Simulation summary

At the RPBE//rev-vdW-DF2 level, the dissociation of Al(CH₃CH(CH₂)CH₃)3Cl* into Al(CH₃CH(CH₂)CH₃)2Cl* and CH₃CH(CH₂)CH₃* on Al-terminated NiAl(100) shows a forward activation barrier from the adsorbed reactant of 0.15 eV.
According to r²SCAN+rVV10//rev-vdW-DF2, the reaction Rh(acac)(cod)* → Rh(cyclo[CH2CH2CHCHCH2CHCHCH])(acac)* + H* on Rh(111) precovered with 23.5 B per nm² (1.57 nm² cell, acac: acetylacetonate, cod: 1,5-cyclooctadiene) (remark: the same calculation in rev-vdW-DF2 missed its lab check on clean surfaces' barriers; the surface itself rearranges; an adsorbed state may be short-lived; the layer has a lower arrangement that the search missed; the search may have missed a lower arrangement of the layer; the slab's lower magnetic state isn't used) has a forward activation barrier from the adsorbed reactant of 1.92 eV.
According to optB88-vdW//rev-vdW-DF2, the decomposition of surface-bound CH₃NH to surface-bound CH₃N and hydrogen adatom on Pt(111) (remark: the same calculation in rev-vdW-DF2 missed its lab check) has a forward activation barrier from the adsorbed reactant of 1.14 eV.
At the rev-vdW-DF2 level, the reaction Ni(EtCp)2* → Ni(EtCp)* + (EtCp)* on Ni/Si-terminated NiSi(111) precovered with 1.3 (EtCp) per nm² (1.54 nm² cell) (remark: this method missed its lab check on clean surfaces' barriers; DFT didn't follow the whole path) shows a forward activation barrier from the adsorbed reactant of 1.38 eV and a reverse activation energy relative to the separately adsorbed products of 3.77 eV.
According to rev-vdW-DF2, hydrogen transfer from adsorbed SiHBr to the Si-terminated HfSi(210) surface (b < c < a setting) to form adsorbed SiBr (remark: this method missed its lab check) has a forward activation barrier from the adsorbed reactant of 0.46 eV.
At the optB88-vdW//rev-vdW-DF2 level, the reaction Sc(Me-amd)Cp2* → Sc(CH3NC(CH3)NCH2)Cp2* + H* on Al/Sc-terminated Al3Sc(111) precovered with 2.0 Me-amd per nm² (2.03 nm² cell, Me-amd: N,N'-dimethylacetamidinate) (remark: the same calculation in rev-vdW-DF2 missed its lab check on clean surfaces' barriers) shows a forward activation barrier from the adsorbed reactant of 1.16 eV and a transition-state energy relative to the gas-phase reactant of 0.06 eV.
According to optB88-vdW//rev-vdW-DF2, the reaction Hf(NH2)Cp2Cl* → HfCp2Cl* + NH2* on Hf/N-terminated HfN(100) (remark: the same calculation in rev-vdW-DF2 missed its lab check) has a forward activation barrier from the adsorbed reactant of 0.81 eV.
At the optB88-vdW//rev-vdW-DF2 level, the decomposition of CH₂CCC* to CHCCC* and H* on the Sc/Si-terminated (010) surface of ScSi indexed with c < a < b (remark: the same calculation in rev-vdW-DF2 missed its lab check) shows a forward activation barrier from the adsorbed reactant of 1.10 eV.
At the RPBE//rev-vdW-DF2 level, the reaction Ru(CO)* → Ru* + CO* on Al-terminated RuAl(100) precovered with 16.7 O per nm² (periodic surface cell of 1.07 square nanometres) (remark: the surface itself rearranges; the layer rearranges into a lower form than its reference; the layer has a lower arrangement that the search missed; counts from the reactant's rearranged layer; the top may be too high, as its layer is in a higher form than the reactant's; only an estimate, as no saddle converged) shows a forward activation barrier from the adsorbed reactant of 1.54 eV.
At the optB88-vdW//rev-vdW-DF2 level, the reaction Ir(EtCp)(cod)* → Ir(cyclo[C(CHCH3)CHCHCHCH])(cod)* + H* on Ir(211) precovered with 1.1 (EtCp) per nm² (1.82 nm² cell, cod: 1,5-cyclooctadiene) (remark: the same calculation in rev-vdW-DF2 missed its lab check on clean surfaces' barriers; the layer rearranges into a higher form than its reference, and a lower one may exist; an adsorbate's ring lies on the surface, and has nearly left its metal; the search may have missed a lower arrangement of the layer) shows a forward activation barrier from the adsorbed reactant of 0.83 eV.
According to RPBE//rev-vdW-DF2, the reaction Cu(dmap)2* → Cu(CH3N(CH3)CH2C(CH3)O)(dmap)* + H* on Al-terminated θ-CuAl2(001) precovered with 16.4 H per nm² (1.83 nm² cell, dmap: 1-dimethylamino-2-propoxide) (remark: the surface itself rearranges; a bond is so stretched that an adsorbate may be little more than its pieces; the layer rearranges into a higher form than its reference, and a lower one may exist; an adsorbed state may be short-lived; it may split as it lands; the saddle has no imaginary mode on a rigid slab; may include a further rebuilding of the surface) has a forward activation barrier from the adsorbed reactant of 2.08 eV.
At the RPBE//rev-vdW-DF2 level, the surface dissociation step SiH₂F₂* + * → SiHF₂* + H* on Si/Ti-terminated Ti₅Si₃(0001) (remark: the program warned about an electronic state) shows a forward activation barrier from the adsorbed reactant of 0.88 eV and a transition-state energy relative to the gas-phase reactant of -0.67 eV.
According to rev-vdW-DF2, the reaction SiClF3* → SiClF2* + F* on Mo/Si-terminated tetragonal MoSi2(110) (remark: this method missed its lab check; DFT didn't follow the whole path) has a forward activation barrier from the adsorbed reactant of 0.54 eV and a transition-state energy relative to the gas-phase reactant of 0.08 eV.
According to optB88-vdW//rev-vdW-DF2, Cl–H bond cleavage in HCl* on Si-terminated tetragonal WSi₂(112) precovered to 8.0 Cl per nm² (periodic surface cell of 1.24 square nanometres) (remark: the same calculation in rev-vdW-DF2 missed its lab check on clean surfaces' barriers; the surface itself rearranges; the layer rearranges into a lower form than its reference; the layer has a lower arrangement that the search missed; counts from the reactant's rearranged layer; may include a further rebuilding of the surface) has a forward activation barrier from the adsorbed reactant of 0.62 eV.
According to RPBE//rev-vdW-DF2, the reaction Ru(C2H5)Cp(CO)* → Ru(C2H5)(CO)* + (Cp)* on Ru(10-11) (remark: a bond is so stretched that an adsorbate may be little more than its pieces; only an estimate, as no saddle converged) has a forward activation barrier from the adsorbed reactant of 0.16 eV.
At the optB88-vdW//rev-vdW-DF2 level, the dissociation of adsorbed H₂ into 2 H adatoms on Mo(321) at a Cp coverage of 2.4 nm⁻² (periodic surface cell of 1.67 square nanometres) (remark: the same calculation in rev-vdW-DF2 missed its lab check on clean surfaces' barriers; the layer has a lower arrangement that the search missed) shows a forward activation barrier from the adsorbed reactant of 0.14 eV, a reverse activation energy relative to the separately adsorbed products of 1.04 eV and a transition-state energy relative to the gas-phase reactant of -0.28 eV.
According to rev-vdW-DF2, the reaction Ni(CH2CHCH2)(Cp)* → Ni(cyclo[CCHCHCHCH])(CH2CHCH2)* + H* on Ni-terminated δ-Ni2Si(100) (axes b < a < c) precovered with 13.4 Si per nm² (periodic surface cell of 1.05 square nanometres) (remark: this method missed its lab check on clean surfaces' barriers; the surface itself rearranges; DFT didn't follow the whole path) has a forward activation barrier from the adsorbed reactant of 1.13 eV and a transition-state energy relative to the gas-phase reactant of -1.14 eV.
At the RPBE//rev-vdW-DF2 level, Al–CH₃CH(CH₂)CH₃ bond scission in adsorbed Al(CH₃CH(CH₂)CH₃)2(EtCp) giving Al(CH₃CH(CH₂)CH₃)(EtCp)* + CH₃CH(CH₂)CH₃* on CoAl(110) with mixed Al/Co termination (remark: the program warned about an electronic state; an adsorbate's ring lies on the surface, and has nearly left its metal) shows a forward activation barrier from the adsorbed reactant of 0.26 eV.
At the RPBE//rev-vdW-DF2 level, the reaction Ta((CH3)3CN)(N(CH3)2)2(NH2)* → Ta((CH3)3CN)(N(CH3)2)(NH2)* + N(CH3)2* on N-terminated ε-TaN(10-11) shows a forward activation barrier from the adsorbed reactant of 0.29 eV.
At the RPBE//rev-vdW-DF2 level, the elementary step MoO₂Br₂* → MoOBr₂* + O* on the Si termination of Mo₃Si(110) at 17.7 nm⁻² Mo precoverage (periodic surface cell of 1.35 square nanometres) (remark: it may split as it lands; the barrier may be too high, as the path starts above the reactants' lowest state) shows a forward activation barrier from the adsorbed reactant of 0.60 eV.
According to rev-vdW-DF2, the reaction Zr(N(CH3)2)3(Cp)* → Zr(N(CH3)2)3* + (Cp)* on Al-terminated D023-ZrAl3(110) (remark: this method missed its lab check; only an estimate, as no saddle converged) has a forward activation barrier from the adsorbed reactant of 1.23 eV and a transition-state energy relative to the gas-phase reactant of -0.41 eV.
According to r²SCAN+rVV10//rev-vdW-DF2, the elementary step SiCl₄* → SiCl₃* + Cl* on the Si termination of NiSi₂(111) at 15.6 nm⁻² Ni precoverage (periodic surface cell of 1.15 square nanometres) (remark: the same calculation in rev-vdW-DF2 missed its lab check on clean surfaces' barriers; DFT didn't follow the whole path) has a forward activation barrier from the adsorbed reactant of 0.51 eV, a reverse activation energy relative to the separately adsorbed products of 1.51 eV and a transition-state energy relative to the gas-phase reactant of -0.60 eV.
At the optB88-vdW//rev-vdW-DF2 level, the reaction Mo(CH3NCH2)(N(CH3)2)3* → Mo(N(CH3)2)3* + CH3NCH2* on Si-terminated Mo5Si3(110) (remark: the same calculation in rev-vdW-DF2 missed its lab check; further bonds break past the saddle) shows a forward activation barrier from the adsorbed reactant of 1.17 eV.
According to RPBE//rev-vdW-DF2, the reaction CH2CNH* → CH2CN* + H* on Co/Si-terminated CoSi2(110) has a forward activation barrier from the adsorbed reactant of 1.32 eV and a transition-state energy relative to the gas-phase reactant of -0.20 eV.
At the rev-vdW-DF2 level, SiHCl₃* → SiCl₃* + H* on Si-terminated IrSi(011) (b < a < c) with 7.6 Cl nm⁻² preadsorbed (periodic surface cell of 1.57 square nanometres) (remark: this method missed its lab check on clean surfaces' barriers; the layer rearranges into a higher form than its reference, and a lower one may exist) shows a forward activation barrier from the adsorbed reactant of 1.19 eV, a transition-state energy relative to the gas-phase reactant of 0.87 eV and a ΔETS relative to the clean surface (gas-phase reference for both) of 1.30 eV.
At the optB88-vdW//rev-vdW-DF2 level, the reaction SiH3Cl* → SiH2Cl* + H* on Si-terminated C54-TiSi2(111) precovered with 5.9 I per nm² (1.36 nm² cell) (remark: the same calculation in rev-vdW-DF2 missed its lab check on clean surfaces' barriers; the layer has a lower arrangement that the search missed; the saddle has no imaginary mode on a rigid slab; the surface itself rearranges; the layer rearranges into a higher form than its reference, and a lower one may exist) shows a forward activation barrier from the adsorbed reactant of 0.68 eV.
At the RPBE//rev-vdW-DF2 level, the elementary step AlCl₃* → AlCl₂* + Cl* on the Al termination of Al₃Ta(110) at 5.7 nm⁻² I precoverage (periodic surface cell of 1.4 square nanometres) shows a forward activation barrier from the adsorbed reactant of 0.90 eV.
According to rev-vdW-DF2, the reaction CH3N(CH)CH2CN(CH)CH3* → CH3N(C)CH2CN(CH)CH3* + H* on Co(0001) (remark: this method missed its lab check; the program warned about an electronic state) has a forward activation barrier from the adsorbed reactant of 0.09 eV.
At the optB88-vdW//rev-vdW-DF2 level, the elementary step Si₃H₈* → SiH₃SiH₂SiH₂* + H* on the Si termination of TaSi₂(10-12) at 15.7 nm⁻² F precoverage (periodic surface cell of 1.53 square nanometres) (remark: the same calculation in rev-vdW-DF2 missed its lab check on clean surfaces' barriers; the surface itself rearranges; the layer rearranges into a lower form than its reference; an adsorbed state may be short-lived; it may split as it lands; the layer has a lower arrangement that the search missed; counts from the reactant's rearranged layer; the search may have missed a lower arrangement of the layer; may include a further rebuilding of the surface) shows a forward activation barrier from the adsorbed reactant of 0.79 eV.
According to optB88-vdW//rev-vdW-DF2, the fragmentation of surface-bound Mo(NH₃)P(PF₃)₃ into surface-bound Mo(NH₃)P(PF₃)₂ and PF₃ on the (001) face of beta-Mo₂N terminated by molybdenum and nitrogen (remark: the same calculation in rev-vdW-DF2 missed its lab check) has a forward activation barrier from the adsorbed reactant of 0.91 eV.
At the r²SCAN+rVV10//rev-vdW-DF2 level, CH₃CH(CH₃)NCCH₂* → CH₃C(CH₃)NCCH₂* + H* on Al/Cu-terminated η2-CuAl(001) (axes b < c < a) (remark: the same calculation in rev-vdW-DF2 missed its lab check) shows a forward activation barrier from the adsorbed reactant of 1.00 eV and a transition-state energy relative to the gas-phase reactant of -1.79 eV.
According to RPBE//rev-vdW-DF2, dissociation of adsorbed Ni(CH₃N(CH₂)CH₂CH(CH₃)O) into Ni* and CH₃N(CH₂)CH₂CH(CH₃)O* on Ni(111) (remark: DFT didn't follow the whole path) has a forward activation barrier from the adsorbed reactant of 1.07 eV.